Task: estimate the PBE-D3(BJ) result for SiO2 of zeolite framework type ATO at a temperature of 380 K and a pressure of 4 bar.
Answer: relative energy (quartz form = 0) 8.5 kJ/mol per T

Q: What does PBE-D3(BJ) give for AlPO4 with the CAN topology at 325 K and 3 bar?
A: The relative energy (quartz form = 0) is 10.4 kJ/mol per T.

Task: estimate the PBE-D3(BJ) result for ATS-type BPO4 at 325 K and 3.5 bar.
Answer: relative energy (quartz form = 0) 2.84 kJ/mol per T

Task: estimate the PBE-D3(BJ) result for STF-type SiGeO4 (320 K, 2 bar).
Answer: relative energy (quartz form = 0) 17.8 kJ/mol per T